Relaxed structures from a DFT study of Si on As's site at the Al core of the 30° Shockley partial in AlAs (F-43m)

They can include metastable forms and reference structures, such as a clean host or a free molecule. Learned potentials proposed many of the starting structures, and made any amorphous part.

The defect in the dipole's cell (Al288As287Si, charge +2, net moment 1 μB), relaxed in r2SCAN:
576
Lattice="21.4726 -19.6914 0.9582 20.3661 19.6914 -0.876 0 0 16.0645" pbc="T T T"
As 12.515 9.405 -0.37
Al 14.847 10.226 -0.259
Al 28.766 10.237 -0.317
As 17.217 6.141 -0.202
As 24.182 6.134 -0.164
Al 19.538 6.953 -0.167
Al 26.483 6.964 -0.214
As 19.512 9.41 -0.19
As 26.461 9.413 -0.231
Al 21.83 10.225 -0.182
As 14.873 12.695 -0.248
As 21.833 12.683 -0.156
Al 17.206 13.504 -0.17
Al 24.146 13.501 -0.183
As 21.941 2.854 -0.077
Al 17.286 3.686 -0.13
Al 24.242 3.68 -0.094
As 17.277 15.97 -0.093
As 24.17 15.959 -0.112
Al 19.61 16.803 -0.063
Al 15.242 0.415 0.044
Al 22.075 0.4 0.049
Al 28.985 0.467 0.04
As 12.996 -0.461 0.127
As 19.768 -0.416 0.058
As 26.721 -0.426 0.074
Al 19.904 -2.871 0.172
Al 13.017 -2.923 0.278
Al 26.894 -2.888 0.253
As 29.34 -6.962 0.39
As 31.683 -3.622 0.416
Al 10.744 -6.304 0.459
Al 31.675 -6.117 0.482
As 10.78 -3.895 0.466
As 8.403 -7.016 0.587
Al 6.103 -2.901 0.703
Al 34.04 -2.877 0.786
As 6.147 -0.43 0.841
Al 3.909 0.444 0.941
As 41.257 -0.421 1.033
As 34.23 -0.393 1.123
Al 38.961 0.418 1.08
As 4.237 2.885 1.195
Al 6.599 3.684 1.266
As 6.654 6.144 1.371
Al 34.574 3.787 1.457
As 34.592 6.222 1.501
Al 9.002 6.927 1.556
Al 11.349 10.246 1.615
As 11.442 2.816 1.665
As 32.257 3.047 1.673
As 13.709 6.132 1.714
Al 29.94 7.029 1.671
As 29.938 9.465 1.678
As 9.595 -0.614 1.752
Al 13.765 3.674 1.789
As 27.653 6.164 1.79
Al 16.038 6.952 1.792
Al 23.017 6.952 1.844
As 16.022 9.413 1.761
As 22.99 9.408 1.824
Al 18.348 10.226 1.816
Al 25.301 10.227 1.786
As 18.365 12.688 1.84
As 25.297 12.679 1.81
As 18.459 2.861 1.902
As 25.407 2.861 1.922
Al 20.772 3.678 1.919
Al 27.687 3.714 1.868
As 20.705 6.134 1.85
Al 20.687 13.507 1.861
As 20.741 15.969 1.938
Al 23.061 16.804 1.922
Al 21.085 -15.982 2.149
As 16.313 -0.415 2.107
As 23.251 -0.425 2.07
As 30.119 -0.43 2.072
Al 11.787 0.403 2.054
Al 18.616 0.409 2.067
Al 25.544 0.407 2.06
Al 32.26 0.673 2.106
As 18.762 -16.815 2.179
As 21.146 -13.524 2.235
Al 23.473 -12.706 2.248
As 21.077 -3.692 2.191
Al 16.442 -2.87 2.212
Al 23.39 -2.881 2.203
Al 16.542 -12.672 2.295
As 16.535 -10.224 2.325
As 23.493 -10.246 2.281
Al 18.852 -9.414 2.281
Al 25.823 -9.436 2.327
As 18.825 -6.96 2.268
As 25.814 -6.972 2.304
Al 14.184 -6.159 2.347
Al 21.142 -6.148 2.254
As 14.142 -3.703 2.306
As 28.099 -3.694 2.297
Al 28.145 -6.163 2.375
Al 9.565 -3.014 2.391
Al 30.431 -2.883 2.356
As 30.496 -10.286 2.472
Al 11.894 -9.437 2.46
As 11.882 -6.995 2.492
As 32.84 -6.963 2.524
Al 7.239 -6.205 2.607
Al 35.182 -6.179 2.711
As 7.255 -3.756 2.661
Al 7.496 0.414 2.73
As 35.241 -3.706 2.783
Al 37.597 -2.9 2.879
As 2.836 -0.423 2.956
Al 0.548 0.422 3.001
As 37.81 -0.436 3.07
Al 35.541 0.415 3.114
As 7.819 2.822 3.261
As 35.685 2.877 3.413
Al 33.437 7.019 3.529
Al 10.19 3.587 3.606
As 10.182 6.07 3.593
As 12.514 9.406 3.646
Al 31.099 3.853 3.69
As 31.106 6.272 3.668
Al 12.512 6.93 3.699
Al 28.774 10.255 3.702
As 14.946 2.853 3.837
As 17.211 6.133 3.816
Al 26.487 6.976 3.801
As 19.514 9.409 3.827
As 26.467 9.426 3.786
Al 14.847 10.222 3.758
Al 21.833 10.229 3.835
As 14.871 12.692 3.773
Al 17.204 13.5 3.85
Al 24.161 13.512 3.833
As 21.945 2.858 3.94
As 28.865 2.882 3.862
Al 17.275 3.675 3.89
Al 24.244 3.685 3.922
As 24.187 6.14 3.854
Al 19.534 6.95 3.851
As 21.845 12.69 3.86
As 17.263 15.966 3.929
As 24.218 15.976 3.902
Al 19.596 16.798 3.956
As 19.802 -0.418 4.072
As 26.692 -0.43 4.096
Al 15.089 0.407 4.082
Al 22.097 0.405 4.068
Al 28.962 0.421 4.066
As 22.224 -16.811 4.15
Al 17.63 -15.974 4.203
Al 24.558 -15.982 4.168
As 17.609 -3.694 4.217
As 24.575 -3.699 4.23
Al 19.914 -2.873 4.191
As 12.751 -0.428 4.191
As 17.677 -13.517 4.285
As 24.628 -13.524 4.259
Al 19.997 -12.696 4.251
Al 26.964 -12.713 4.328
As 20.006 -10.238 4.285
As 26.995 -10.247 4.349
Al 15.381 -9.417 4.345
Al 22.329 -9.425 4.286
As 15.357 -6.968 4.339
As 22.309 -6.966 4.27
Al 24.635 -6.16 4.299
Al 17.667 -6.148 4.278
Al 12.959 -2.881 4.299
Al 26.896 -2.887 4.273
As 13.071 -10.24 4.435
As 29.342 -6.96 4.409
As 31.699 -3.62 4.411
Al 29.332 -9.44 4.457
Al 10.689 -6.141 4.484
Al 31.674 -6.12 4.503
As 10.646 -3.654 4.497
As 8.395 -6.989 4.606
Al 6.175 -2.9 4.715
Al 34.07 -2.899 4.787
As 6.429 -0.434 4.81
Al 4.088 0.413 4.931
As 34.376 -0.44 5.113
As 41.217 -0.427 5.064
Al 38.936 0.421 5.112
Al 32.235 0.674 5.091
As 4.265 2.869 5.203
Al 6.616 3.674 5.266
Al 34.592 3.783 5.439
As 6.663 6.137 5.376
As 34.598 6.218 5.514
As 32.285 3.026 5.649
Al 9.006 6.928 5.566
Al 11.348 10.249 5.631
As 11.398 2.786 5.706
As 13.697 6.112 5.732
Al 29.94 7.03 5.693
As 29.938 9.466 5.698
Al 13.742 3.649 5.814
As 27.653 6.163 5.802
Al 16.029 6.942 5.809
As 16.018 9.405 5.777
As 22.989 9.407 5.841
Al 18.346 10.222 5.831
Al 25.299 10.224 5.804
As 25.292 12.675 5.832
As 18.463 2.861 5.916
As 25.409 2.86 5.937
Al 20.774 3.68 5.935
Al 27.689 3.713 5.853
As 20.706 6.135 5.867
Al 23.018 6.952 5.859
As 18.366 12.685 5.856
Al 20.689 13.507 5.875
As 20.747 15.969 5.945
Al 23.066 16.809 5.924
As 16.33 -0.421 6.062
As 23.252 -0.424 6.101
As 30.255 -0.383 6.061
Al 18.626 0.409 6.053
Al 25.546 0.406 6.09
As 18.756 -16.812 6.196
Al 21.079 -15.978 6.167
As 21.079 -3.691 6.212
Al 16.441 -2.875 6.213
Al 23.394 -2.881 6.22
As 21.144 -13.52 6.252
Al 16.546 -12.671 6.308
Al 23.47 -12.697 6.266
As 16.537 -10.223 6.345
As 23.495 -10.238 6.297
Al 18.854 -9.413 6.299
Al 25.826 -9.429 6.347
As 18.825 -6.959 6.289
As 25.821 -6.964 6.321
Al 14.188 -6.165 6.346
Al 21.143 -6.148 6.274
As 14.143 -3.711 6.284
As 28.12 -3.679 6.306
Al 11.66 0.389 6.273
Al 11.894 -9.441 6.441
As 11.884 -7.001 6.438
Al 28.153 -6.152 6.397
Al 30.452 -2.852 6.354
As 30.497 -10.285 6.488
As 32.837 -6.96 6.542
Al 7.234 -6.216 6.639
Al 9.537 -3.01 6.63
Al 35.18 -6.18 6.733
As 7.232 -3.771 6.717
As 35.234 -3.705 6.81
Al 37.588 -2.897 6.903
As 2.86 -0.415 6.908
Al 0.564 0.422 6.982
Al 7.366 0.438 6.953
As 37.775 -0.428 7.107
Al 35.51 0.461 7.15
As 9.54 -0.606 7.253
As 7.78 2.856 7.298
As 35.68 2.903 7.426
Al 33.436 7.031 7.537
Al 10.166 3.605 7.636
As 10.174 6.082 7.612
Al 31.099 3.794 7.669
As 31.122 6.227 7.674
Al 12.509 6.931 7.713
As 12.515 9.404 7.658
Al 28.766 10.238 7.723
As 17.216 6.141 7.833
Al 26.484 6.964 7.816
As 19.511 9.411 7.845
As 26.461 9.413 7.803
Al 14.846 10.225 7.774
As 14.873 12.694 7.791
As 14.968 2.856 7.85
As 28.852 2.903 7.868
Al 17.285 3.687 7.903
Al 24.243 3.681 7.936
As 24.182 6.135 7.87
Al 19.537 6.954 7.867
Al 21.829 10.226 7.852
As 21.833 12.684 7.879
Al 17.206 13.504 7.864
Al 24.146 13.501 7.851
As 17.279 15.971 7.939
As 24.17 15.959 7.922
Al 29.031 0.465 8.038
As 21.942 2.855 7.957
Al 19.612 16.803 7.969
As 19.769 -0.415 8.095
As 26.758 -0.424 8.097
Al 15.241 0.416 8.078
Al 22.077 0.401 8.089
As 22.229 -16.811 8.16
Al 17.635 -15.97 8.222
Al 24.565 -15.985 8.173
As 17.594 -3.687 8.235
As 24.586 -3.692 8.241
Al 19.905 -2.87 8.207
As 12.996 -0.461 8.16
As 17.679 -13.515 8.302
As 24.631 -13.526 8.267
Al 19.999 -12.694 8.269
Al 26.969 -12.722 8.339
As 20.009 -10.237 8.302
Al 22.332 -9.422 8.303
As 22.315 -6.964 8.286
Al 24.64 -6.154 8.317
Al 17.657 -6.143 8.295
Al 13.017 -2.923 8.312
Al 26.91 -2.887 8.288
As 26.997 -10.254 8.364
As 13.052 -10.216 8.449
Al 15.371 -9.411 8.36
As 15.342 -6.959 8.357
As 29.341 -6.961 8.429
As 31.674 -3.614 8.416
Al 29.332 -9.44 8.476
Al 10.744 -6.304 8.493
Al 31.673 -6.114 8.528
As 10.78 -3.895 8.499
As 8.403 -7.015 8.624
Al 6.103 -2.901 8.737
Al 34.039 -2.918 8.818
As 6.147 -0.43 8.876
Al 3.908 0.443 8.977
As 34.305 -0.431 9.114
As 41.252 -0.421 9.074
Al 38.955 0.419 9.127
As 4.236 2.884 9.228
Al 6.598 3.683 9.299
As 6.653 6.142 9.404
Al 34.601 3.793 9.461
As 34.595 6.224 9.523
Al 32.24 0.66 9.581
Al 9 6.928 9.588
Al 11.348 10.249 9.642
As 11.441 2.816 9.697
As 32.278 3.042 9.68
As 13.707 6.134 9.745
Al 29.951 7.009 9.701
As 29.943 9.449 9.713
As 9.595 -0.614 9.785
Al 13.764 3.677 9.821
As 27.658 6.161 9.819
Al 16.035 6.955 9.826
As 16.018 9.416 9.796
Al 18.345 10.228 9.849
Al 25.3 10.226 9.819
As 25.297 12.679 9.843
As 18.459 2.861 9.934
Al 27.688 3.713 9.879
As 20.705 6.134 9.884
Al 23.017 6.953 9.876
As 22.99 9.408 9.857
As 18.361 12.691 9.875
Al 20.684 13.508 9.895
As 25.411 2.856 9.95
Al 20.772 3.679 9.952
As 20.739 15.97 9.972
Al 23.059 16.804 9.956
As 16.312 -0.415 10.14
As 23.273 -0.423 10.101
As 30.182 -0.418 10.101
Al 11.787 0.403 10.087
Al 18.615 0.41 10.1
Al 25.575 0.403 10.089
As 18.76 -16.813 10.213
Al 21.084 -15.981 10.182
As 21.085 -3.69 10.221
Al 16.442 -2.87 10.245
Al 23.402 -2.881 10.233
As 21.145 -13.523 10.268
Al 16.547 -12.671 10.323
Al 23.473 -12.705 10.281
As 23.494 -10.245 10.313
Al 18.854 -9.412 10.312
As 18.827 -6.958 10.299
As 25.819 -6.968 10.336
Al 21.145 -6.146 10.286
As 14.142 -3.705 10.339
As 28.116 -3.681 10.315
As 16.536 -10.223 10.355
Al 25.824 -9.432 10.362
Al 14.184 -6.161 10.379
Al 28.151 -6.152 10.42
Al 9.564 -3.014 10.425
Al 30.478 -2.903 10.434
As 30.495 -10.288 10.507
Al 11.895 -9.442 10.491
As 11.882 -7 10.524
As 32.834 -6.973 10.56
Al 7.239 -6.205 10.642
Al 35.168 -6.17 10.745
As 7.254 -3.756 10.695
As 35.244 -3.697 10.826
Al 7.497 0.415 10.763
Al 37.586 -2.901 10.906
As 2.831 -0.423 10.992
Al 0.542 0.42 11.04
As 37.761 -0.428 11.108
Al 35.498 0.468 11.163
As 7.819 2.822 11.293
As 35.677 2.911 11.446
Al 10.19 3.588 11.638
As 10.182 6.07 11.626
Al 33.443 7.008 11.559
Al 31.082 3.801 11.716
As 31.121 6.227 11.697
Al 12.511 6.934 11.731
As 12.511 9.409 11.678
Al 28.776 10.248 11.733
As 17.21 6.134 11.848
Al 26.489 6.972 11.831
As 26.469 9.422 11.817
Al 14.841 10.232 11.792
As 14.861 12.702 11.808
As 14.945 2.854 11.869
As 28.843 2.892 11.894
Al 17.275 3.676 11.922
As 24.188 6.138 11.884
Al 19.533 6.951 11.883
As 19.512 9.41 11.859
Al 21.831 10.229 11.867
As 21.844 12.69 11.893
Al 17.195 13.507 11.882
Al 24.16 13.512 11.866
As 24.216 15.975 11.935
As 21.948 2.857 11.969
Al 24.247 3.684 11.95
As 17.256 15.973 11.961
Al 19.589 16.799 11.989
As 19.806 -0.419 12.101
As 26.737 -0.432 12.124
Al 15.087 0.408 12.114
Al 22.104 0.403 12.094
Al 29.005 0.453 12.096
As 22.22 -16.812 12.185
Al 17.635 -15.967 12.238
Al 24.555 -15.984 12.201
As 17.611 -3.695 12.249
Al 19.918 -2.874 12.221
As 12.75 -0.429 12.223
As 17.676 -13.512 12.319
As 24.624 -13.527 12.292
Al 19.998 -12.693 12.284
As 20.006 -10.236 12.318
Al 22.329 -9.423 12.318
As 22.311 -6.964 12.302
Al 24.637 -6.158 12.331
Al 17.667 -6.149 12.31
As 24.585 -3.695 12.26
Al 12.959 -2.882 12.332
Al 26.915 -2.898 12.302
Al 26.96 -12.716 12.36
As 26.991 -10.255 12.381
Al 15.38 -9.421 12.376
As 15.356 -6.972 12.37
As 29.345 -6.972 12.44
Si 31.692 -3.617 12.441
As 13.07 -10.249 12.465
Al 29.324 -9.438 12.489
Al 10.689 -6.144 12.516
Al 31.67 -6.056 12.532
As 10.646 -3.657 12.529
As 8.396 -6.994 12.637
Al 6.174 -2.899 12.747
Al 33.993 -2.919 12.826
As 6.43 -0.434 12.842
Al 4.089 0.413 12.963
As 34.312 -0.419 13.142
As 41.195 -0.425 13.097
Al 38.907 0.421 13.149
As 4.266 2.868 13.234
Al 6.616 3.673 13.299
As 6.663 6.136 13.408
Al 34.596 3.789 13.494
As 34.594 6.221 13.554
Al 9.005 6.929 13.598
Al 32.25 0.652 13.686
As 11.398 2.787 13.738
As 32.273 3.039 13.713
Al 29.947 7.013 13.722
As 29.941 9.452 13.725
Al 11.349 10.254 13.667
Al 13.742 3.652 13.846
As 13.695 6.116 13.765
As 27.654 6.163 13.835
Al 16.028 6.944 13.841
As 16.016 9.407 13.808
Al 25.299 10.222 13.834
As 18.464 2.861 13.946
Al 27.68 3.716 13.902
As 20.707 6.134 13.897
Al 23.018 6.951 13.89
As 22.989 9.406 13.871
Al 18.343 10.224 13.863
As 18.363 12.687 13.885
As 25.292 12.673 13.863
Al 20.686 13.507 13.906
As 25.405 2.857 13.968
Al 20.776 3.679 13.965
As 20.744 15.97 13.977
Al 23.064 16.809 13.956
As 16.331 -0.422 14.092
As 23.257 -0.426 14.125
As 30.175 -0.42 14.15
Al 18.627 0.408 14.081
Al 25.553 0.403 14.111
As 18.747 -16.812 14.233
Al 21.074 -15.98 14.201
As 21.082 -3.691 14.243
Al 16.442 -2.876 14.244
Al 23.398 -2.883 14.25
As 21.14 -13.522 14.285
Al 16.545 -12.672 14.344
Al 23.467 -12.699 14.298
As 23.491 -10.241 14.329
Al 18.853 -9.413 14.332
As 18.824 -6.959 14.321
Al 21.143 -6.149 14.305
As 14.143 -3.713 14.316
Al 11.66 0.39 14.305
As 16.535 -10.224 14.379
Al 25.822 -9.432 14.377
As 25.817 -6.969 14.354
Al 14.188 -6.167 14.378
Al 28.15 -6.154 14.415
As 28.103 -3.684 14.355
Al 30.465 -2.915 14.363
As 30.497 -10.286 14.518
Al 11.895 -9.447 14.473
As 11.884 -7.005 14.469
As 32.835 -6.967 14.569
Al 7.234 -6.216 14.668
As 7.232 -3.772 14.748
Al 9.537 -3.011 14.661
Al 35.164 -6.161 14.768
As 35.229 -3.682 14.844
Al 37.575 -2.895 14.939
As 2.859 -0.415 14.936
Al 0.562 0.421 15.007
Al 7.367 0.438 14.984
As 37.736 -0.422 15.145
Al 35.463 0.471 15.215
As 9.541 -0.606 15.284
As 7.781 2.856 15.33
As 35.67 2.911 15.481
As 10.174 6.082 15.644
Al 33.432 7.03 15.582
Al 10.167 3.606 15.668
Al 31.082 3.8 15.748
As 31.116 6.232 15.717
Al 12.509 6.933 15.749
As 14.969 2.856 15.881
As 28.837 2.904 15.915
As 22.229 -16.812 16.191
Al 24.565 -15.985 16.204
Al 17.628 -15.969 16.261
As 17.676 -13.514 16.338
As 24.63 -13.526 16.298
Al 19.996 -12.695 16.302
As 20.007 -10.239 16.335
Al 22.329 -9.424 16.335
As 22.311 -6.966 16.319
Al 24.636 -6.158 16.346
Al 17.656 -6.144 16.327
As 17.593 -3.688 16.266
As 24.574 -3.697 16.281
Al 26.968 -12.722 16.369
As 26.996 -10.255 16.394
Al 15.37 -9.412 16.395
As 15.341 -6.96 16.39
As 13.051 -10.217 16.484
Al 29.332 -9.441 16.502
